DFT results

Task: estimate the DFT-HSE06 result for La₂VIr₄Si₃ (P-4m2, #115).
Answer: density of states within about 0.4 eV of the Fermi energy 0.397 states/eV per atom, spin polarization P close to the Fermi level -6.69 % and largest local magnetic moment (spin contribution) 1.489 Bohr magnetons

Task: estimate the DFT-r2SCAN result for tungstic oxide (Pbcn, #60).
Answer: calculated largest Eg near the Fermi energy 1.954 eV and calculated HOMO-LUMO energy gap ΔEHL 1.954 eV
Experimentally, WO3 (P21/c) has a band gap of 2.75 eV.

Task: estimate the HSE12s result for a (100)-oriented surface of WV₂O₆ (P4₂/mnm, #136) (film 7.0 angstroms in thickness) (remark: doubtful: it includes the strain energy of another functional's geometry).
Answer: surface energy σ 1.4 J/m2

Q: What does DFT-r2SCAN give for a (110)-oriented surface of CoPtCuAl₅ (P4mm, #99) (film 10.0 angstroms in thickness)?
A: The calculated bandgap is 0.0 eV.

Task: estimate the DFT-HSE06 result for nitrogen incorporated on the oxygen sublattice (N_O) (site 3 of 4) in Mg₃Zn₄O₇ (C2, #5) (substitution level 1/14) (remark: doubtful: it includes the strain energy of another functional's geometry).
Answer: energy of substitution 5.5 eV

Q: What does PET-OMAD-S (machine-learned potential) give for indium incorporated on the silicon sublattice (In_Si) (3-fold site) in Hf₃Cu₄Si₄ (C2/m, #12) (substitution level 1/12)?
A: The energy of substitution is 1.8 eV.

Task: estimate the PET-OMat-S (machine-learned potential) result for antimony incorporated on the tellurium sublattice (Sb_Te) in Pd₂MnTe₄ (I4₁/amd, #141) (substitution level 1/16).
Answer: energy of substitution 0.3 eV

Task: estimate the HSE12s result for the (11-20) surface of IrRh2Pt (R-3m) (4.1 Å film).
Answer: calculated bandgap 0.0 eV